DFT results

Compound & Case & Method & Remark & E$_{q}$ − ½(E_(q−1) + E_(q+1)) (> 0: charge state q never stable) [eV] \\
\hline
a-InGaZnO$_{4}$ obtained at a quenching rate of 270 K ps⁻¹ & O vacancy (charge +1; the missing O was bonded to 2 In, 1 Ga and 1 Zn; nearest metals Ga at 1.9 Å, Zn at 2.0 Å, In at 2.2 Å, In at 2.3 Å and In at 3.7 Å) & HSE & not checked against measurements; a learned potential made the glass; it may ionize in a larger cell & 0.89 \\
amorphous gallium-zinc oxide (1:1 Ga:Zn) & O vacancy (charge +1; the missing O was bonded to 3 Ga; nearest metals Ga at 1.6 Å, Ga at 1.9 Å, Ga at 2.7 Å, Zn at 3.2 Å and Zn at 3.2 Å) & HSE & not checked against measurements; a learned potential made the glass & 1.40 \\
amorphous In-Ga oxide (In:Ga = 1:2) & O vacancy holding two H (charge +1; as H2; the missing O was bonded to 4 Ga; nearest metals Ga at 1.9 Å, Ga at 2.2 Å, Ga at 2.3 Å, Ga at 2.3 Å and Ga at 3.3 Å) & HSE & not checked against measurements; a learned potential made the glass & 2.24 \\
amorphous In-Ga oxide (In:Ga = 3:1) & O vacancy holding one H (charge 0; as H on metal; the missing O was bonded to 4 In; nearest metals In at 1.9 Å, In at 2.0 Å, In at 2.4 Å, In at 3.8 Å and In at 3.8 Å) & HSE & not checked against measurements; a learned potential made the glass; it may ionize in a larger cell & 1.03 \\
amorphous gallium-zinc oxide (1:2 Ga:Zn) & O vacancy (charge +1; the missing O was bonded to 1 Ga and 3 Zn; nearest metals Ga at 1.6 Å, Zn at 2.3 Å, Zn at 2.4 Å, Zn at 2.5 Å and Ga at 3.5 Å) & HSE & not checked against measurements; a learned potential made the glass & 0.39 \\
amorphous gallium-zinc oxide (5:1 Ga:Zn) & O vacancy holding one H (charge 0; as H on metal; the missing O was bonded to 2 Ga and 1 Zn; nearest metals Ga at 1.6 Å, Ga at 1.8 Å, Zn at 2.2 Å, Ga at 2.9 Å and Ga at 3.1 Å) & HSE & not checked against measurements; a learned potential made the glass; it may ionize in a larger cell & 0.70 \\